formula, system, functional, remark, energy of the heaped or upright form less the flat-lying form [eV]
Sb_6 on TiN(111) with the next N plane completely substituted by NH groups, unreacted adsorbed state, RPBE, "the same calculation in r2SCAN+rVV10 missed its lab check; the flat form may be barely stable, or a saddle; an idealized termination; the flat form isn't level", -1.63
monolayer MoS₂ with an adsorbed Ru_6 cluster, unreacted adsorbed state, DFT-PBEsol, the same calculation in r2SCAN+rVV10 missed its lab check; its magnetic state differs between methods; the flat form isn't level, -1.18
"tungsten cluster (2 atoms) on SiO₂ (α-cristobalite, (101) surface, 4.9 NH₂ per nm²)", unreacted adsorbed state, DFT-PBEsol, "the same calculation in r2SCAN+rVV10 missed its lab check; rests on an intact structure that is metastable against reacting with the surface; the surface is metastable, as it has a lower form; the flat form isn't level", 0.06